First-principles data

We ran r2SCAN+rVV10 on ZnIn2S4 [R3m] and found that its exfoliation energy is 34.1 meV/Å², its exfoliation energy is 63 meV/atom, its exfoliation energy from a better stacking is 34.7 meV/Å², its layer step in vacuum level is 2.66 eV and its layer thickness between outermost nuclei is 9.42 Å. We ran r2SCAN+rVV10 on palladium sulfite [P2_1/m, No. 11] and found that its exfoliation energy is 19.0 meV/Å², its exfoliation energy is 61 meV/atom, its layer ionisation energy is 7.21 eV and its layer electron affinity is 5.88 eV. When tin monosulfide [P6_3mc, No. 186] is calculated with r2SCAN+rVV10, the exfoliation energy is 19.3 meV/Å², the exfoliation energy is 120 meV/atom, the layer step in vacuum level is 1.00 eV and the layer thickness between outermost nuclei is 1.45 Å. We ran r2SCAN+rVV10 on In(NH3)(NH2)F2 [P2_1/c, No. 14] and found that its exfoliation energy is 28.0 meV/Å², its exfoliation energy is 45 meV/atom, its layer ionisation energy is 6.35 eV, its layer electron affinity is 1.81 eV and its layer thickness between outermost nuclei is 4.92 Å. We ran r2SCAN+rVV10 on C14H12CoF2O6 [P2_1/c, No. 14] and found that its exfoliation energy is 12.9 meV/Å², its exfoliation energy is 9 meV/atom, its layer ionisation energy is 5.33 eV, its layer electron affinity is 3.57 eV and its layer net moment is 3 μB per formula unit. When CrSe2 [P-3m1] is calculated with r2SCAN+rVV10, the exfoliation energy is 29.4 meV/Å², the exfoliation energy is 105 meV/atom, the layer states at Fermi level is 0.59 per eV per atom, the layer work function is 6.06 eV and the layer net moment is 2.29 μB per formula unit. When AuSnSe4 [C2/m, No. 12] is calculated with r2SCAN+rVV10, the exfoliation energy is 28.9 meV/Å², the exfoliation energy is 125 meV/atom, the exfoliation energy without relaxing the layer is 40.1 meV/Å², the layer states at Fermi level is 0.62 per eV per atom and the layer work function is 5.44 eV. When Sb2OSe2 [C2/m, No. 12] is calculated with r2SCAN+rVV10, the exfoliation energy is 25.1 meV/Å², the exfoliation energy is 108 meV/atom and the layer ionisation energy is 5.27 eV. We ran r2SCAN+U+rVV10 on BiMn2Cl8 [P-1, No. 2] and found that its exfoliation energy is 9.6 meV/Å², its exfoliation energy is 41 meV/atom and its exfoliation energy from a better stacking is 10.5 meV/Å². When NiCoMnSe3 [P2_1/m, No. 11] is calculated with r2SCAN+rVV10, the exfoliation energy is 23.2 meV/Å², the exfoliation energy is 73 meV/atom, the layer states at Fermi level is 0.34 per eV per atom, the layer work function is 5.12 eV and the layer net moment is 0.38 μB per formula unit. When Ba4NS [C2/m, No. 12] is calculated with r2SCAN+rVV10, the exfoliation energy is 47.4 meV/Å², the exfoliation energy is 247 meV/atom, the exfoliation energy from a better stacking is 48.7 meV/Å², the layer states at Fermi level is 0.86 per eV per atom and the layer work function is 2.92 eV. We ran r2SCAN+rVV10 on Zr3VS8 [R-3m, No. 166] and found that its exfoliation energy is 16.8 meV/Å², its exfoliation energy is 63 meV/atom, its exfoliation energy from a better stacking is 19.3 meV/Å², its layer net moment is 1 μB per formula unit, its layer thickness between outermost nuclei is 2.95 Å and its layer strain when freed is 0.0 %. We ran r2SCAN+rVV10 on Mg2GeSe4 [I-42m, No. 121] and found that its exfoliation energy is 18.5 meV/Å², its exfoliation energy is 109 meV/atom, its layer ionisation energy is 6.45 eV and its layer electron affinity is 3.62 eV. When MnGeO2 [P2_1, No. 4] is calculated with r2SCAN+U+rVV10, the exfoliation energy is 37.8 meV/Å², the exfoliation energy is 66 meV/atom, the layer ionisation energy is 5.95 eV and the layer electron affinity is 3.65 eV. When InSbSeS2 [P2_1/m, No. 11] is calculated with r2SCAN+rVV10, the exfoliation energy is 28.8 meV/Å², the exfoliation energy is 121 meV/atom and the layer ionisation energy is 6.02 eV. When ScNbS4 [C2/m] is calculated with r2SCAN+rVV10, the exfoliation energy is 20.2 meV/Å², the exfoliation energy is 74 meV/atom, the exfoliation energy from a better stacking is 20.7 meV/Å², the layer ionisation energy is 6.40 eV and the layer electron affinity is 6.22 eV. We ran r2SCAN+rVV10 on Sc(SeH)Se [Pmn2_1, No. 31] and found that its exfoliation energy is 17.3 meV/Å², its exfoliation energy is 45 meV/atom, its layer ionisation energy is 5.77 eV and its layer electron affinity is 4.58 eV. When C9H6N3O7Tb [P-1] is calculated with r2SCAN+rVV10 (remark: 4f levels left out), the exfoliation energy is 43.4 meV/Å², the exfoliation energy is 44 meV/atom, the layer ionisation energy is 5.64 eV and the layer electron affinity is 3.13 eV. When CeHIBr [P-3m1, No. 164] is calculated with r2SCAN+rVV10, the exfoliation energy is 13.4 meV/Å², the exfoliation energy is 49 meV/atom, the layer thickness between outermost nuclei is 4.11 Å, the layer strain when freed is 0.0 %, the layer spacing in the crystal is 7.36 Å and the shortest contact between layers is 3.87 Å. When AgBiP2Se6 [R-3, No. 148] is calculated with r2SCAN+rVV10, the exfoliation energy is 16.9 meV/Å², the exfoliation energy is 65 meV/atom and the layer step in vacuum level is 0.08 eV. We ran r2SCAN+rVV10 on RhAsCl2 [P3m1, No. 156] and found that its exfoliation energy is 15.6 meV/Å², its exfoliation energy is 44 meV/atom, its layer step in vacuum level is 0.31 eV and its layer thickness between outermost nuclei is 4.75 Å. When Co2NbSe3 [P2_1/m, No. 11] is calculated with r2SCAN+rVV10, the exfoliation energy is 22.3 meV/Å², the exfoliation energy is 71 meV/atom, the layer ionisation energy is 4.77 eV, the layer electron affinity is 4.59 eV and the layer thickness between outermost nuclei is 3.52 Å. We ran r2SCAN+rVV10 on RhSbTe4 [P2/m] and found that its exfoliation energy is 27.2 meV/Å², its exfoliation energy is 135 meV/atom and its exfoliation energy without relaxing the layer is 33.7 meV/Å². We ran r2SCAN+rVV10 on CaRhB [P4/nmm, No. 129] and found that its exfoliation energy is 69.1 meV/Å², its exfoliation energy is 169 meV/atom, its layer states at Fermi level is 0.24 per eV per atom, its layer band overlap is 0.30 eV and its layer work function is 3.20 eV. We ran r2SCAN+rVV10 on ZrGeSeS3 [Cmc21] and found that its exfoliation energy is 20.7 meV/Å², its exfoliation energy is 65 meV/atom, its layer ionisation energy is 5.56 eV and its layer electron affinity is 4.37 eV. We ran r2SCAN+rVV10 on Gd2SiCl2 [P-3m1, No. 164] and found that its exfoliation energy is 13.7 meV/Å², its exfoliation energy is 40 meV/atom, its layer ionisation energy is 4.55 eV, its layer electron affinity is 4.32 eV and its layer thickness between outermost nuclei is 6.43 Å. When ZrSeS2 [P2_1/m, No. 11] is calculated with r2SCAN+rVV10, the exfoliation energy is 19.5 meV/Å², the exfoliation energy is 48 meV/atom, the layer ionisation energy is 5.62 eV, the layer electron affinity is 4.68 eV and the layer thickness between outermost nuclei is 6.04 Å. We ran r2SCAN+rVV10 on Nb2PdTe6 [C2/m, No. 12] and found that its exfoliation energy is 23.4 meV/Å², its exfoliation energy is 94 meV/atom, its layer states at Fermi level is 0.23 per eV per atom, its layer band overlap is 0.60 eV and its layer work function is 4.82 eV. When magnesium hexafluoroantimonate [C2, No. 5] is calculated with r2SCAN+rVV10, the exfoliation energy is 14.9 meV/Å², the exfoliation energy is 20 meV/atom and the exfoliation energy from a better stacking is 15.1 meV/Å². We ran r2SCAN+rVV10 on Ca2Cu3 [P-3m1, No. 164] and found that its exfoliation energy is 59.5 meV/Å², its exfoliation energy is 173 meV/atom, its layer states at Fermi level is 0.61 per eV per atom, its layer work function is 2.93 eV and its layer thickness between outermost nuclei is 4.55 Å. When C16H18Cu3N2O18P4 [P-1, No. 2] is calculated with r2SCAN+rVV10, the exfoliation energy is 27.0 meV/Å², the exfoliation energy is 37 meV/atom, the layer ionisation energy is 5.49 eV, the layer electron affinity is 3.87 eV and the layer thickness between outermost nuclei is 8.82 Å. When Ga2Te5 [Cc] is calculated with r2SCAN+rVV10, the exfoliation energy is 18.2 meV/Å², the exfoliation energy is 87 meV/atom, the layer ionisation energy is 5.14 eV and the layer electron affinity is 3.99 eV.